DFT results

Within DFT-r2SCAN, V3Te (space group Pm-3n) is found to have an average volume per atom of 14.6 Å^3/atom. Within DFT-HSE06, Ho4Zr3O12 (space group P-1) (remark: 4f levels left out) is found to have a calculated electronic band gap of 5.83 eV. A (100) slab of Pt6AuZn5 (space group Immm) was studied in DFT-r2SCAN, where its electron work function equals 4.88 eV. Within r2SCAN+rVV10, Nb3Cu2 (space group I4/mmm) is found to have an average volume per atom of 15.5 Å^3/atom. Nb4Co2N (space group Fd-3m) was studied in DFT-r2SCAN, where its formation enthalpy equals -0.53 eV/atom. Within r2SCAN+U with the gap of HSE06, with independent particles, spinel cobalt chromite (space group Fd-3m) is found to have a film extinction coefficient at 193 nm of 0.61 and a film refractive index at 193 nm of 2.64. Within DFT-r2SCAN, Ba2ReO5 (space group Pnma) is found to have a bulk elastic modulus of 86 GPa. MgCoF6 (space group R-3) was studied in HSE06 with independent particles, at long wavelengths, where its long-wavelength birefringence in the independent-particle approximation with HSE06 bands equals 0.004 and its zero-frequency refractive index n(0) from HSE06 bands in the IPA equals 1.65. Within r2SCAN, from the Fermi surface, Ti5TaN6 (space group C2/m) is found to have a ⟨ħω_p⟩ of 7.57 eV. RuIr2Te6 (space group C2/m) was studied in time-dependent r2SCAN, where its energy loss at the strongest EEL peak by time-dependent density functional theory equals 20.1 eV. Within r2SCAN+rVV10, ZrNi2Al5 (space group I4/mmm) is found to have a bulk elastic modulus of 133 GPa. B11 TiCu was studied in DFT-r2SCAN, where its net magnetization equals 0.00 μB/atom. Within DFT-HSE06, α-cesium bifluoride (space group I4/mcm) is found to have a calculated E_g (direct) of 8.62 eV. Sc3Te3Se (space group I4_132) was studied in DFT-r2SCAN, where its average volume per atom equals 26.8 Å^3/atom. A (110) slab of YPt2Zn4 (space group P4_2/mnm) was studied in DFT-r2SCAN, where its electron work function equals 4.08 eV. Within Boltzmann equation in r2SCAN+rVV10, Te2SO7 (space group Pmn2_1) is found to have a ratio of coherence conductivity κ_c to total lattice thermal conductivity κ_L at room temperature (BTE with the r2SCAN functional) of 15.00 %, a max-to-min anisotropy ratio of the phonon thermal conductivity at room temperature from r²SCAN BTE calculations of 1.40, a lattice contribution to the thermal conductivity along the least conducting axis at room temperature, calculated by solving the BTE with the r²SCAN functional of 1.49 W m⁻¹ K⁻¹, an average phonon linewidth-to-frequency ratio at room temperature from the Boltzmann transport equation with r2SCAN of 3.10 % and an isotropically averaged lattice contribution to the thermal conductivity at room temperature (vdW-corrected r2SCAN) of 1.74 W m⁻¹ K⁻¹. NaGaTe2 (space group I-42d) was studied in DFT-r2SCAN, where its net magnetization equals 0.00 μB/atom. In2AlAs3 (space group Imm2) was studied in r2SCAN+rVV10 with the gap of HSE06, with independent particles, where its film extinction coefficient at 193 nm equals 2.70 and its film refractive index at 193 nm equals 1.52. Ba3In4O9 (space group R32) was studied in r2SCAN+rVV10, where its volumetric mass density equals 6.91 g/cc, its E_hull (compound itself excluded from the hull) equals 19 meV atom⁻¹ and its cohesive energy E_c equals 4.99 eV/atom. Li2PdGa (space group F-43m) was studied in DFT-r2SCAN, where its formation enthalpy equals -0.54 eV/atom. Within DFT-HSE06, Ga4GeSb2Te (space group I-42m) is found to have a HSE06 Fermi surface complexity factor for electrons of 1.1, a minimum eigenvalue of the electron effective mass tensor at the HSE06 level of 0.08 m_0, a largest principal electron effective mass (HSE06) of 0.09 m_0, a minimum vertical separation between the two lowest conduction bands near the CBM (HSE06) of 0.44 eV, an assured electron complexity factor (HSE06) of 0.9 and an assured DOS mass m_d* for electrons from HSE06 of 0.05 m_0. SmScSe3 (space group Pnma) was studied in DFT-HSE06, where its formation enthalpy equals -2.05 eV/atom. Within DFT-r2SCAN, LiHfSe2 (space group P-3m1) is found to have a volumetric mass density of 7.20 g/cc, an E_hull (compound itself excluded from the hull) of 13 meV atom⁻¹, a cohesive energy E_c of 4.72 eV/atom and a density of states at the Fermi energy of 0.34 per eV per atom. Within HSE06, without spin-orbit coupling, VBO4 (space group I-4) is found to have a calculated photodiode band gap of 4.50 eV. A (01-18) slab of Zr3TiN4 (space group R-3m) was studied in DFT-PBEsol, where its electron work function equals 2.48 eV. Within DFT-r2SCAN, Ni4AlGe3 (space group R3) is found to have a net magnetization of 0.00 μB/atom. HfZr2Se6 (space group P-3m1) was studied in rev-vdW-DF2, where its formation enthalpy equals -1.36 eV/atom. Within r2SCAN+rVV10, InSbTe2 (space group R-3m) is found to have a formation enthalpy of -0.20 eV/atom. A (010) slab of Ag5Au3 (space group Cmmm) was studied in DFT-r2SCAN, where its surface energy equals 1.05 J m⁻². Within DFT-r2SCAN, the (100) surface of orthorhombic Y2W3O12 (space group Pbcn) is found to have a VBM depth below vacuum of 8.17 eV. Within Boltzmann equation in r2SCAN+rVV10, CaCd4Te5 (space group I-4m2) is found to have a ratio of coherence conductivity κ_c to total lattice thermal conductivity κ_L at room temperature (BTE with the r2SCAN functional) of 7.65 %, a κ_lat anisotropy (most conductive over least conductive direction) at room temperature in r2SCAN with a dispersion correction of 2.66, a κ_lat along the lowest-conductivity axis (T = 300 K, r2SCAN+rVV10) of 0.74 W m⁻¹ K⁻¹, a mean relative phonon linewidth at room temperature (dispersion-corrected r2SCAN) of 2.9 % and an average κ_L at room temperature (BTE, r2SCAN) of 1.55 W m⁻¹ K⁻¹. magnesium oxide (MgO) (wavelength: 355, thickness: 2000, diameter: 80, bias: 5, gap: G0W0, bands: semilocal) was studied in a photodiode's simulation (drift-diffusion, with G0W0's gap and AMSET on r2SCAN's bands), where its QE at 355 nm equals 0.00 % and its efficiency-bandwidth product equals 0.00 GHz.